Crystal	Symmetry	Case	Functional	Remark	Surface formation energy [J/m2]
AgAu3(100)	I4/mmm	6.1 Å slab	PBEsol	-	1.20
GaInNAs(11-20)	R3m	5.6 Å slab	r2SCAN+D3(BJ)	-	0.64
Ru2PtNiAl4	P4/mmm	(110) surface, 4.3 Å film	r2SCAN+rVV10	-	2.42
GaCdCuS3(010)	Cm	5.7 Å slab	LDA	doubtful: it includes the strain energy of another functional's geometry	0.60
Rb4CsBr5(110)	I4/mmm	13.9 Å slab	r2SCAN	-	0.11
Sc5IrPt4	P4/mmm	(101) surface, 12.8 Å film	vdW-DF-cx	doubtful: it includes the strain energy of another functional's geometry	2.32
Ir4CuGa3	I4/mmm	(100) surface, 6.4 Å film	PET-OMat-S (machine-learned potential)	-	1.61
Zr4NiZn3	P4/mmm	(110) surface, 11.5 Å film	HISS	doubtful: it includes the strain energy of another functional's geometry	1.80
Cd3SSeTe(010)	Cc	3.8 Å slab	HSE06	-	0.21
W4Mo3	C2/m	(110) surface, 13.0 Å film	PBEsol	-	3.71
Cu2AgNi(11-20)	R3m	5.3 Å slab	r2SCAN	-	1.51
Co4WTa(10-10)	P-3m1	8.1 Å slab	PBEsol	-	3.20